First-principles data

triclinic PS4Sc (P-1), at 600 K
functional: r2SCAN+rVV10
median phonon mean free path for heat conduction: 16 nm
median speed of heat-carrying phonons: 2.6 km/s
τ_median of heat-conducting phonons: 5.5 ps

AgCoPdO4 (Imma), at 300 K
functional: r2SCAN+U
median phonon mean free path for heat conduction: 19 nm
median speed of heat-carrying phonons: 2.5 km/s
τ_median of heat-conducting phonons: 9.5 ps

monoclinic LaO4Sb (C2/c), at 300 K
functional: DFT-r2SCAN
median phonon mean free path for heat conduction: 44 nm
median speed of heat-carrying phonons: 3.0 km/s
τ_median of heat-conducting phonons: 12 ps

monoclinic Ba2S2Se2Si (P21/m), at 300 K
functional: r2SCAN+rVV10
median phonon mean free path for heat conduction: 4.8 nm
median speed of heat-carrying phonons: 1.7 km/s
τ_median of heat-conducting phonons: 2.6 ps

YBi2O4I (P4/mmm), at 600 K
functional: DFT-r2SCAN
median phonon mean free path for heat conduction: 7.3 nm
median speed of heat-carrying phonons: 2.0 km/s
τ_median of heat-conducting phonons: 4.3 ps

tetragonal BaNb4O6 (P4/mmm), at 300 K
functional: DFT-r2SCAN
median phonon mean free path for heat conduction: 23 nm
median speed of heat-carrying phonons: 3.0 km/s
τ_median of heat-conducting phonons: 8.7 ps

hexagonal BaN7Si4Y (P63mc), at 600 K
functional: DFT-r2SCAN
median phonon mean free path for heat conduction: 48 nm
median speed of heat-carrying phonons: 4.0 km/s
τ_median of heat-conducting phonons: 9.4 ps

tetragonal InMgO4Rh (P4122), at 300 K
functional: DFT-r2SCAN
median phonon mean free path for heat conduction: 170 nm
median speed of heat-carrying phonons: 3.3 km/s
τ_median of heat-conducting phonons: 53 ps

tetragonal ordered Mg0.5Zn0.5Te (I-42d), at 300 K
functional: r2SCAN+rVV10
median phonon mean free path for heat conduction: 370 nm
median speed of heat-carrying phonons: 2.0 km/s
τ_median of heat-conducting phonons: 170 ps

t-FeLiO2 (Pna21), at 600 K
functional: r2SCAN+U
median phonon mean free path for heat conduction: 33 nm
median speed of heat-carrying phonons: 3.2 km/s
τ_median of heat-conducting phonons: 9.7 ps

rhombohedral KLuS2 (R-3m), at 300 K
functional: DFT-r2SCAN
median phonon mean free path for heat conduction: 28 nm
median speed of heat-carrying phonons: 2.2 km/s
τ_median of heat-conducting phonons: 12 ps

MgHgSi2As4 (I-4), at 600 K
functional: DFT-r2SCAN
median phonon mean free path for heat conduction: 17 nm
median speed of heat-carrying phonons: 1.9 km/s
τ_median of heat-conducting phonons: 8.6 ps